1. Ba1 In8 Mg4 (C2/m), neutral native indium interstitial, 26-atom cell, μ_i = μ_i(pure element): DFT-PBEsol (remark: doubtful) E_form 1.36 eV